Crystal  System  Functional  Remark  Result
nitrogen–iodine neutral-atom pair in isolation  lowest state found, referenced to the free atoms  scalar-relativistic PBE0  not checked against measurements  pair interaction energy at an interatomic distance of 0.2 Å 6933.5 eV; pair interaction energy at an interatomic distance of 0.25 Å 4285.6 eV; pair interaction energy at an interatomic distance of 0.3 Å 2821.6 eV; pair interaction energy at an interatomic distance of 0.35 Å 1966.5 eV; pair interaction energy at an interatomic distance of 0.4 Å 1425.1 eV; pair interaction energy at an interatomic distance of 0.45 Å 1049.3 eV
argon–chromium neutral-atom pair in isolation  lowest state found, referenced to the free atoms  scalar-relativistic Hartree-Fock  not checked against measurements  pair interaction energy at an interatomic distance of 1.8 Å 4.818 eV; pair interaction energy at an interatomic distance of 2 Å 2.440 eV; pair interaction energy at an interatomic distance of 2.2 Å 1.325 eV; pair interaction energy at an interatomic distance of 2.4 Å 0.782 eV; pair interaction energy at an interatomic distance of 2.6 Å 0.497 eV; pair interaction energy at an interatomic distance of 2.8 Å 0.332 eV
sodium–molybdenum neutral-atom pair in isolation  lowest state found, referenced to the free atoms  scalar-relativistic Hartree-Fock  not checked against measurements  pair interaction energy at an interatomic distance of 0.2 Å 8714.2 eV; pair interaction energy at an interatomic distance of 0.25 Å 5396.1 eV; pair interaction energy at an interatomic distance of 0.3 Å 3514.7 eV; pair interaction energy at an interatomic distance of 0.35 Å 2406.7 eV; pair interaction energy at an interatomic distance of 0.4 Å 1721.9 eV; pair interaction energy at an interatomic distance of 0.45 Å 1268.9 eV
an isolated pair of neutral N and Sr atoms  lowest electronic state found, relative to the separate atoms  scalar-relativistic Hartree-Fock  not checked against measurements  pair interaction energy at an interatomic distance of 1 Å 45.42 eV; pair interaction energy at an interatomic distance of 1.1 Å 28.31 eV; pair interaction energy at an interatomic distance of 1.2 Å 18.11 eV; pair interaction energy at an interatomic distance of 1.3 Å 12.06 eV; pair interaction energy at an interatomic distance of 1.4 Å 8.333 eV; pair interaction energy at an interatomic distance of 1.5 Å 5.891 eV
an isolated pair of neutral Al and K atoms  lowest electronic state found, relative to the separate atoms  scalar-relativistic PBE0  not checked against measurements  pair interaction energy at an interatomic distance of 0.4 Å 1163.7 eV; pair interaction energy at an interatomic distance of 0.45 Å 843.7 eV; pair interaction energy at an interatomic distance of 0.5 Å 623.8 eV; pair interaction energy at an interatomic distance of 0.6 Å 365.8 eV; pair interaction energy at an interatomic distance of 0.7 Å 233.5 eV; pair interaction energy at an interatomic distance of 0.8 Å 159.5 eV
iron–germanium neutral-atom pair in isolation  lowest state found, referenced to the free atoms  scalar-relativistic MP2  not checked against measurements  pair interaction energy at an interatomic distance of 0.25 Å 8749.5 eV; pair interaction energy at an interatomic distance of 0.3 Å 5693.1 eV; pair interaction energy at an interatomic distance of 0.35 Å 3916.3 eV; pair interaction energy at an interatomic distance of 0.7 Å 428.4 eV; pair interaction energy at an interatomic distance of 0.8 Å 261.2 eV; pair interaction energy at an interatomic distance of 0.9 Å 158.7 eV
nitrogen–platinum neutral-atom pair in isolation  lowest state found, referenced to the free atoms  scalar-relativistic r²SCAN  not checked against measurements; lacks spin-orbit coupling, which matters here  pair interaction energy at an interatomic distance of 0.8 Å 141.1 eV; pair interaction energy at an interatomic distance of 0.9 Å 79.38 eV; pair interaction energy at an interatomic distance of 1 Å 44.00 eV; pair interaction energy at an interatomic distance of 1.1 Å 23.10 eV; pair interaction energy at an interatomic distance of 1.2 Å 10.59 eV; pair interaction energy at an interatomic distance of 1.3 Å 3.202 eV
manganese–cadmium neutral-atom pair in isolation  lowest state found, referenced to the free atoms  scalar-relativistic CCSD(T)  not checked against measurements  pair interaction energy at an interatomic distance of 0.3 Å 7756.9 eV; pair interaction energy at an interatomic distance of 0.35 Å 5218.7 eV; pair interaction energy at an interatomic distance of 0.4 Å 3639.6 eV; pair interaction energy at an interatomic distance of 0.45 Å 2622.5 eV; pair interaction energy at an interatomic distance of 0.5 Å 1939.3 eV; pair interaction energy at an interatomic distance of 0.6 Å 1044.9 eV
calcium–germanium neutral-atom pair in isolation  lowest state found, referenced to the free atoms  scalar-relativistic MP2  not checked against measurements  pair interaction energy at an interatomic distance of 0.2 Å 11720.5 eV; pair interaction energy at an interatomic distance of 0.25 Å 7143.4 eV; pair interaction energy at an interatomic distance of 0.3 Å 4622.2 eV; pair interaction energy at an interatomic distance of 0.35 Å 3162.8 eV; pair interaction energy at an interatomic distance of 0.4 Å 2267.8 eV; pair interaction energy at an interatomic distance of 0.45 Å 1652.5 eV
nitrogen–scandium neutral-atom pair in isolation  lowest state found, referenced to the free atoms  scalar-relativistic LDA  not checked against measurements; the basis may hold a barely bound electron too tightly  pair interaction energy at an interatomic distance of 0.5 Å 381.4 eV
indium–iodine neutral-atom pair in isolation  lowest state found, referenced to the free atoms  scalar-relativistic r²SCAN  not checked against measurements  pair interaction energy at an interatomic distance of 0.8 Å 741.4 eV; pair interaction energy at an interatomic distance of 0.9 Å 473.6 eV; pair interaction energy at an interatomic distance of 1 Å 300.4 eV; pair interaction energy at an interatomic distance of 1.1 Å 191.9 eV; pair interaction energy at an interatomic distance of 1.2 Å 124.4 eV; pair interaction energy at an interatomic distance of 1.3 Å 81.84 eV
an isolated pair of neutral Ar and Sr atoms  lowest electronic state found, relative to the separate atoms  scalar-relativistic r²SCAN  not checked against measurements  pair interaction energy at an interatomic distance of 0.6 Å 740.9 eV; pair interaction energy at an interatomic distance of 0.7 Å 467.4 eV; pair interaction energy at an interatomic distance of 0.8 Å 309.6 eV; pair interaction energy at an interatomic distance of 0.9 Å 208.2 eV; pair interaction energy at an interatomic distance of 1 Å 140.2 eV; pair interaction energy at an interatomic distance of 1.1 Å 96.60 eV
an isolated pair of neutral Li and Cs atoms  lowest electronic state found, relative to the separate atoms  scalar-relativistic CCSD(T)  not checked against measurements  pair interaction energy at an interatomic distance of 1.4 Å 13.23 eV; pair interaction energy at an interatomic distance of 1.5 Å 9.565 eV; pair interaction energy at an interatomic distance of 1.6 Å 6.939 eV; pair interaction energy at an interatomic distance of 1.8 Å 3.734 eV; pair interaction energy at an interatomic distance of 2.6 Å 0.107 eV; pair interaction energy at an interatomic distance of 2.8 Å -0.216 eV
chlorine–cesium neutral-atom pair in isolation  lowest state found, referenced to the free atoms  scalar-relativistic CCSD(T)  not checked against measurements  pair interaction energy at an interatomic distance of 1.5 Å 27.77 eV; pair interaction energy at an interatomic distance of 1.6 Å 19.08 eV; pair interaction energy at an interatomic distance of 1.8 Å 8.170 eV; pair interaction energy at an interatomic distance of 2 Å 2.051 eV; pair interaction energy at an interatomic distance of 2.2 Å -1.329 eV; pair interaction energy at an interatomic distance of 2.4 Å -3.105 eV
magnesium–calcium neutral-atom pair in isolation  lowest state found, referenced to the free atoms  scalar-relativistic r²SCAN  not checked against measurements  pair interaction energy at an interatomic distance of 0.4 Å 1119.7 eV; pair interaction energy at an interatomic distance of 0.45 Å 810.6 eV; pair interaction energy at an interatomic distance of 0.5 Å 596.1 eV; pair interaction energy at an interatomic distance of 0.6 Å 344.0 eV; pair interaction energy at an interatomic distance of 0.7 Å 216.2 eV; pair interaction energy at an interatomic distance of 0.8 Å 146.2 eV
an isolated pair of neutral He and As atoms  lowest electronic state found, relative to the separate atoms  scalar-relativistic CCSD(T)  not checked against measurements  pair interaction energy at an interatomic distance of 2.2 Å 0.568 eV; pair interaction energy at an interatomic distance of 2.4 Å 0.306 eV; pair interaction energy at an interatomic distance of 2.6 Å 0.161 eV; pair interaction energy at an interatomic distance of 2.8 Å 0.082 eV; pair interaction energy at an interatomic distance of 3 Å 0.040 eV
an isolated pair of neutral N and Cd atoms  lowest electronic state found, relative to the separate atoms  scalar-relativistic PBE0  not checked against measurements  pair interaction energy at an interatomic distance of 1.6 Å 3.038 eV; pair interaction energy at an interatomic distance of 1.8 Å 1.023 eV; pair interaction energy at an interatomic distance of 2 Å 0.090 eV; pair interaction energy at an interatomic distance of 2.2 Å -0.166 eV
manganese–zinc neutral-atom pair in isolation  lowest state found, referenced to the free atoms  scalar-relativistic ωB97M-V  not checked against measurements  pair interaction energy at an interatomic distance of 1.2 Å 38.61 eV; pair interaction energy at an interatomic distance of 1.3 Å 26.18 eV; pair interaction energy at an interatomic distance of 1.4 Å 17.72 eV; pair interaction energy at an interatomic distance of 1.5 Å 12.31 eV; pair interaction energy at an interatomic distance of 1.6 Å 8.607 eV; pair interaction energy at an interatomic distance of 1.8 Å 4.430 eV
an isolated pair of neutral K and Cu atoms  lowest electronic state found, relative to the separate atoms  scalar-relativistic PBE0  not checked against measurements  pair interaction energy at an interatomic distance of 0.5 Å 1047.8 eV; pair interaction energy at an interatomic distance of 0.6 Å 556.0 eV; pair interaction energy at an interatomic distance of 0.7 Å 306.4 eV; pair interaction energy at an interatomic distance of 0.8 Å 180.3 eV; pair interaction energy at an interatomic distance of 0.9 Å 112.0 eV; pair interaction energy at an interatomic distance of 1 Å 71.67 eV
helium–yttrium neutral-atom pair in isolation  lowest state found, referenced to the free atoms  scalar-relativistic CCSD(T)  not checked against measurements  pair interaction energy at an interatomic distance of 1.3 Å 7.394 eV; pair interaction energy at an interatomic distance of 1.4 Å 4.979 eV; pair interaction energy at an interatomic distance of 1.5 Å 3.354 eV; pair interaction energy at an interatomic distance of 1.6 Å 2.277 eV; pair interaction energy at an interatomic distance of 1.8 Å 1.130 eV; pair interaction energy at an interatomic distance of 2 Å 0.655 eV
oxygen–zinc neutral-atom pair in isolation  lowest state found, referenced to the free atoms  scalar-relativistic Hartree-Fock  not checked against measurements  pair interaction energy at an interatomic distance of 1.5 Å 1.683 eV; pair interaction energy at an interatomic distance of 1.6 Å 0.486 eV
magnesium–zinc neutral-atom pair in isolation  lowest state found, referenced to the free atoms  scalar-relativistic r²SCAN  not checked against measurements  pair interaction energy at an interatomic distance of 3 Å -0.069 eV
Li + Li system (two neutral atoms in free space)  lowest state found, referenced to the free atoms  scalar-relativistic MP2  not checked against measurements; less sure, as one determinant describes the pair poorly  pair interaction energy at an interatomic distance of 0.7 Å 18.48 eV; pair interaction energy at an interatomic distance of 0.8 Å 12.30 eV; pair interaction energy at an interatomic distance of 0.9 Å 8.666 eV; pair interaction energy at an interatomic distance of 1 Å 6.453 eV; pair interaction energy at an interatomic distance of 1.1 Å 5.026 eV; pair interaction energy at an interatomic distance of 1.2 Å 4.040 eV
phosphorus–barium neutral-atom pair in isolation  lowest state found, referenced to the free atoms  scalar-relativistic MP2  not checked against measurements; less sure, as one determinant describes the pair poorly  pair interaction energy at an interatomic distance of 1.6 Å 15.12 eV
tin–barium neutral-atom pair in isolation  lowest state found, referenced to the free atoms  scalar-relativistic ωB97M-V  not checked against measurements  pair interaction energy at an interatomic distance of 1.4 Å 68.62 eV; pair interaction energy at an interatomic distance of 1.5 Å 48.13 eV; pair interaction energy at an interatomic distance of 1.6 Å 33.63 eV; pair interaction energy at an interatomic distance of 1.8 Å 16.03 eV; pair interaction energy at an interatomic distance of 2 Å 7.237 eV; pair interaction energy at an interatomic distance of 2.2 Å 2.921 eV
mercury–bismuth neutral-atom pair in isolation  lowest state found, referenced to the free atoms  scalar-relativistic r²SCAN  not checked against measurements  pair interaction energy at an interatomic distance of 1 Å 429.6 eV; pair interaction energy at an interatomic distance of 1.1 Å 276.5 eV
an isolated pair of neutral Al and Ti atoms  lowest electronic state found, relative to the separate atoms  scalar-relativistic ωB97M-V  not checked against measurements  pair interaction energy at an interatomic distance of 1 Å 71.18 eV; pair interaction energy at an interatomic distance of 1.1 Å 45.83 eV; pair interaction energy at an interatomic distance of 1.2 Å 29.43 eV; pair interaction energy at an interatomic distance of 1.3 Å 19.26 eV; pair interaction energy at an interatomic distance of 1.4 Å 12.74 eV; pair interaction energy at an interatomic distance of 1.5 Å 8.556 eV
carbon–zinc neutral-atom pair in isolation  lowest state found, referenced to the free atoms  scalar-relativistic PBE0  not checked against measurements  pair interaction energy at an interatomic distance of 1.5 Å 0.987 eV; pair interaction energy at an interatomic distance of 1.6 Å -0.133 eV; pair interaction energy at an interatomic distance of 1.8 Å -1.114 eV
xenon–gold neutral-atom pair in isolation  lowest state found, referenced to the free atoms  scalar-relativistic CCSD(T)  not checked against measurements  pair interaction energy at an interatomic distance of 2 Å 4.877 eV; pair interaction energy at an interatomic distance of 2.2 Å 1.907 eV; pair interaction energy at an interatomic distance of 2.4 Å 0.692 eV; pair interaction energy at an interatomic distance of 2.6 Å 0.223 eV; pair interaction energy at an interatomic distance of 2.8 Å 0.049 eV
krypton–osmium neutral-atom pair in isolation  lowest state found, referenced to the free atoms  scalar-relativistic CCSD(T)  not checked against measurements; lacks spin-orbit coupling, which matters here  pair interaction energy at an interatomic distance of 1.8 Å 7.844 eV; pair interaction energy at an interatomic distance of 2.2 Å 1.963 eV; pair interaction energy at an interatomic distance of 2.4 Å 1.035 eV; pair interaction energy at an interatomic distance of 2.6 Å 0.595 eV; pair interaction energy at an interatomic distance of 2.8 Å 0.361 eV; pair interaction energy at an interatomic distance of 3 Å 0.217 eV
copper–rhodium neutral-atom pair in isolation  lowest state found, referenced to the free atoms  scalar-relativistic LDA  not checked against measurements  pair interaction energy at an interatomic distance of 0.3 Å 8246.8 eV; pair interaction energy at an interatomic distance of 0.35 Å 5536.4 eV; pair interaction energy at an interatomic distance of 0.4 Å 3830.9 eV; pair interaction energy at an interatomic distance of 0.45 Å 2743.9 eV; pair interaction energy at an interatomic distance of 0.5 Å 2010.8 eV; pair interaction energy at an interatomic distance of 0.6 Å 1046.8 eV
platinum–gold neutral-atom pair in isolation  lowest state found, referenced to the free atoms  scalar-relativistic LDA  not checked against measurements; lacks spin-orbit coupling, which matters here  pair interaction energy at an interatomic distance of 1.2 Å 135.7 eV; pair interaction energy at an interatomic distance of 1.3 Å 86.13 eV; pair interaction energy at an interatomic distance of 1.4 Å 53.74 eV; pair interaction energy at an interatomic distance of 1.5 Å 32.85 eV; pair interaction energy at an interatomic distance of 1.6 Å 19.35 eV; pair interaction energy at an interatomic distance of 1.8 Å 4.990 eV